{"compound": "indium gallium aluminum phosphide In₂GaAlP₄", "space_group": "Amm2", "system": "neutral Ga self-interstitial, 32-atom cell, from the pure elements", "method": "r2SCAN", "E_form [eV]": 3.76}
{"compound": "Ti₈C₃P₂N₃", "space_group": "P3̄m1", "method": "HSE06", "bulk modulus K [GPa]": 248}
{"compound": "Ga₂GeO₅(0 1 0) surface", "space_group": "Cmcm", "system": "9.8 Å film", "method": "r2SCAN+D3(BJ)", "remark": "doubtful: it includes the strain energy of another functional's geometry", "surface formation energy [J/m^2]": 1.38}
{"compound": "rhodium aluminum sulfide RhAl₃S₆", "space_group": "R3̄", "method": "HSE06", "electron effective mass [m_e]": 0.66}
{"compound": "strontium copper arsenide SrCu₄As₂", "space_group": "P4₂/mnm", "system": "neutral missing Sr atom, 28-atom cell, from the pure elements", "method": "r2SCAN+SOC", "remark": "doubtful: it includes the strain energy of another functional's geometry", "E_form [eV]": 3.43}
{"compound": "B-tantalum(V) oxide", "space_group": "C2/c", "system": "Ta-site Ir, 1 in 8", "method": "PBEsol", "net spin magnetization integrated over the cell [Bohr magnetons]": 2}
{"compound": "cesium tantalum chloride Cs₂TaCl₆", "space_group": "P3̄m1", "method": "PET-OMat-S (machine-learned potential)", "arithmetic mean of the Voigt and Reuss shear moduli [GPa]": 3.68, "Young's modulus (Voigt–Reuss–Hill average) [GPa]": 9.72, "elastic modulus C11 [GPa]": 21.92, "elastic modulus C12 [GPa]": 8.37, "elastic modulus C13 [GPa]": 3.31, "elastic modulus C33 [GPa]": 12.63}
{"compound": "Lu-Au-Al compound LuAuAl", "space_group": "P31m", "system": "Lu-site Y, 1 in 9", "method": "HSE06", "substitution energy E_sub [eV]": -0.09}
{"compound": "barium gold indium oxide Ba₂AuInO₄", "space_group": "P4/mmm", "system": "neutral missing Au atom, 32-atom cell, from the pure elements", "method": "MACE-MPA-0 (machine-learned potential)", "E_form [eV]": 1.06}
{"compound": "Y-Sc compound Y₃Sc₂", "system": "(001) surface slab, about 8 Å thick ({11-21} on the underlying hexagonal axes), with La for the outermost Sc", "method": "LDA", "electron work function [eV]": 3.03}
{"compound": "Rh-Ag-Zn compound RhAg₃Zn₄", "space_group": "P4/mmm", "system": "(1 1 0) face, 8.6 Å film", "method": "HISS", "electron work function [eV]": 4.60}
{"compound": "CuTe₂Se₂", "space_group": "P1̄", "method": "SOGGA", "DOS within ~0.4 eV of EF [states/eV per atom]": 0.408}
{"compound": "ordered AlP₀.₅Sb₀.₅(112̄0) surface", "space_group": "R3m", "system": "10.3 Å film", "method": "r2SCAN", "surface formation energy [J/m^2]": 0.63}
{"compound": "In4GaP4As", "space_group": "I-4m2", "system": "(100) surface, 6.2 Å film", "method": "PBEsol", "IP [eV]": 5.03}
{"compound": "ordered Mg₁.₅Zn₀.₅Au", "space_group": "P4/mmm", "method": "PBEsol", "remark": "without LO-TO splitting", "highest phonon wavenumber at q = 0 (without LO–TO splitting) [cm⁻¹]": 280}
{"compound": "potassium erbium telluride KErTe₂", "space_group": "R3̄m", "method": "PBEsol", "net spin moment [μ_B/atom]": 0.71}
{"compound": "SnSi₆C(0 1 0) surface", "space_group": "Cm", "system": "9.1 Å film", "method": "HSEsol", "electron work function [eV]": 4.84}
{"compound": "NiCu₂Pt₆WMo₂", "space_group": "Amm2", "method": "MACE-MPA-0 (machine-learned potential)", "cell volume per atom [Å3/atom]": 14.7}
{"compound": "Hf-Ni-Al compound HfNi₄Al₃", "space_group": "R3̄m", "system": "Al-site Ga (8-fold site), 1 in 12", "method": "r2SCAN", "lattice constant a [Å]": 4.151, "lattice parameter c [Å]": 20.67, "⟨dNN⟩ (dopant site, 8-fold coordination) [Å]": 2.513, "relative change in mean atomic volume [%]": 0.135}
{"compound": "NiSiSe", "space_group": "Pca2₁", "method": "HSE06", "remark": "doubtful: it includes the strain energy of another functional's geometry", "formation energy per atom [eV per atom]": -0.37}
{"compound": "Ta-Nb compound TaNb₂", "space_group": "Cmmm", "system": "(0 1 0) face, 6.9 Å film", "method": "HSE06", "theoretical band-gap energy [eV]": 0.00}
{"compound": "Sr2Au4Al3Ge", "space_group": "P-4m2", "system": "Si substituting for Ge, 1 in 4", "method": "PET-MAD-S 1.6 (machine-learned potential)", "substitution energy E_sub [eV]": 0.03}
{"compound": "HfNAt", "system": "N-site O in a sheet, 1 in 8", "method": "r2SCAN+D3(BJ)", "remark": "doubtful", "electron work function [eV]": 3.13}
{"compound": "Fe-Co-Ni compound Fe₅CoNi₄", "system": "(110) surface slab, about 8 Å thick ({310} on the underlying tetragonal axes), with Pt for the outermost Fe", "method": "rev-vdW-DF2", "DOS within ~0.2 eV of EF [states/eV per atom]": 0.955, "spin polarization near EF [%]": -56.93, "maximum site-projected spin moment [Bohr magnetons]": 2.827}